Ca3Co2Ge4 (space group C2/m) by DFT (r2SCAN) → average partial charge on calcium by Bader partitioning 1.36 e, average partial charge on cobalt by Bader partitioning -0.33 e, average partial charge on germanium by Bader partitioning -0.86 e
NdPuN2I (space group P21/m, no. 11) by DFT (r2SCAN) → average partial charge on neodymium by Bader partitioning 1.92 e, average partial charge on plutonium by Bader partitioning 1.97 e, average partial charge on nitrogen by Bader partitioning -1.57 e, average partial charge on iodine by Bader partitioning -0.76 e
MnTa2S6 (space group C2/m, no. 12) by r2SCAN+rVV10 → average partial charge on manganese by Bader partitioning 1.00 e, average partial charge on tantalum by Bader partitioning 2.06 e, average partial charge on sulfur by Bader partitioning -0.85 e
LaIn2Ga2 (space group I4/mmm) by DFT (r2SCAN) → average partial charge on lanthanum by Bader partitioning 1.40 e, average partial charge on indium by Bader partitioning -0.11 e, average partial charge on gallium by Bader partitioning -0.59 e